Simulation summary

Calculations on pyrite-type SiN2 with r2SCAN yield a ρ of 4.27 g/cm³ and an energy above the lowest-energy combination of other phases of 390 meV/atom.

With r2SCAN+rVV10, we obtain for tetragonal Mg3O2Se (I4/mmm, tetragonal) a ρ of 3.70 g/cm³, an energy above the lowest-energy combination of other phases of 87 meV/atom and a crystal binding energy relative to isolated atoms of 4.73 eV/atom.

With r2SCAN, we obtain for orthorhombic Y3Co13Al2 (Cmmm, orthorhombic) a maximum magnetic moment on an individual atom of 1.88 μB, a saturation magnetization of 0.34 T, a modulus of the electron spin polarization P(EF) of 24 % and a min(E_non-FM) − EFM of -13 meV per magnetic atom.

Calculations on hexagonal Bi2Ge2Te5 (P-3m1, trigonal) (start: r²SCAN) with G0W0's levels and their symmetry (from r2SCAN, with HSE06's spin-orbit coupling) yield a G₀W₀ margin of the topological class of 0.06 eV and a signed inversion gap at the G0W0 level (negative when bands are inverted) of -0.10 eV.